Simulation summary

monoclinic HfCoNi2Si4 (hafnium cobalt nickel silicide) (space group Pm), under uniaxial strain of +1.6% in the [100] direction; DFT-PBE; density of electronic states g(E) within roughly 0.2 eV on either side of the Fermi level 0.523 states/eV per atom; strain energy 1.420 meV per atom; uniaxial stress σ (positive in tension) 2.075 GPa
monoclinic Au-In-Sn compound Au4InSn (space group C2); DFT-PBEsol; density of electronic states g(E) within roughly 0.2 eV on either side of the Fermi level 0.308 states/eV per atom